Q: What does r²SCAN+U give for Ca2CoPdO5 (Cmc21)?
A: The formation enthalpy is -2.0 eV/atom.

Task: estimate the DFT-HSE06 result for Sr4VMoO8 (C2/m).
Answer: maximum absolute local magnetic moment on V (atomic-sphere integration) 1.35 μ_B and maximum absolute local magnetic moment on Mo (atomic-sphere integration) 0.52 μ_B